{"formula": "AlSCl", "sg": "P3m1", "case": "sheet, 3 layers", "xc": "HSE06+D3", "average nearest-neighbour interatomic distance [angstrom]": 2.143, "vertical height h between the lowest and highest atoms [angstrom]": 16.00, "average layer spacing d_avg [angstrom]": 6.478}
{"formula": "Ca3CrN3", "sg": "Cmcm", "case": "neutral N monovacancy (V_N) (site 2 of 2), 28-atom cell, μi = μi(pure element)", "xc": "DFT-HSE06", "remark": "doubtful: it includes the strain energy of another functional's geometry", "formation energy E_f [eV]": 3.10}
{"formula": "Cs2CaI4", "sg": "I4/mmm", "case": "Se substituting for I (2-fold site), 1 in 20", "xc": "DFT-r2SCAN", "a [angstrom]": 6.148, "lattice parameter c [angstrom]": 19.16, "⟨dNN⟩ at the dopant site [angstrom]": 2.872, "change in average atomic volume [%]": -0.128}
{"formula": "Ca2BiS", "sg": "R-3m", "case": "(11-20) surface, 8.0 Å film", "xc": "DFT-PBEsol", "remark": "doubtful", "density of states within about 0.2 eV of the Fermi energy [states/eV per atom]": 0.318}
{"formula": "ordered Ta1.5Nb1.5Pt", "sg": "R32", "case": "neutral Pt on the Nb site (Pt_Nb), 32 atoms/cell", "xc": "HISS", "density of states within about 0.4 eV of the Fermi energy [states/eV per atom]": 0.640}
{"formula": "TiMoSi2C4", "sg": "P3m1", "case": "neutral Si monovacancy (V_Si) (site 2 of 2), 32 atoms/cell", "xc": "DFT-PBEsol", "density of states within about 0.4 eV of the Fermi energy [states/eV per atom]": 0.261}
{"formula": "Y6CoCu5", "sg": "Immm", "xc": "DFT-r2SCAN", "volume [Å^3/atom]": 20.3}
{"formula": "Ti6PtGe2", "sg": "P-62m", "case": "neutral Pt on the Ti site (Pt_Ti) (6-fold site), 27 atoms/cell", "xc": "DFT-r2SCAN", "average outward breathing displacement of the defect's nearest neighbours [angstrom]": 0.029, "maximum host-atom displacement [angstrom]": 0.085}
{"formula": "TiPd4Al3(11-20) surface", "sg": "R-3m", "case": "8.7 Å thin film", "xc": "r2SCAN+SOC", "density of states within about 0.2 eV of the Fermi energy [states/eV per atom]": 0.543}
{"formula": "HfZr2TaN4", "sg": "P-6m2", "case": "neutral Zr on the Hf site (Zr_Hf), 32 atoms/cell", "xc": "HSEsol", "density of states within about 0.4 eV of the Fermi energy [states/eV per atom]": 0.271}
{"formula": "ordered Ag3In0.5Al0.5", "sg": "R-3", "case": "Pb at the In position (Pb_In), 1-in-4 replacement", "xc": "DFT-r2SCAN", "a [angstrom]": 7.746, "lattice parameter c [angstrom]": 8.520, "⟨dNN⟩ (dopant site, 12-fold coordination) [angstrom]": 3.049, "change in average atomic volume [%]": 1.070}
{"formula": "Li2Ta3N5(100) surface", "sg": "C2/m", "case": "9.7 Å thin film", "xc": "DFT-r2SCAN", "average nearest-neighbour interatomic distance [angstrom]": 2.019, "film thickness t from the outermost nuclear positions [angstrom]": 8.938, "shortest interatomic distance [angstrom]": 1.832}